We ran DFT-r2SCAN on tetragonal La4SnPb3O4 (I4mm, tetragonal) and found that its volume is 24.1 Å³/atom.
When tetragonal CaRu2GeAs (I4mm, tetragonal) is calculated with PET-OMat-S (machine-learned potential), the volume is 18.4 Å³/atom.
We ran BLYP on tetragonal Ba2MgS2Cl2 (I4/mmm, tetragonal) and found that its volume is 29.8 Å³/atom.
When tetragonal PdInSb (P4/nmm, tetragonal) is calculated with AM05, the volume is 22.3 Å³/atom.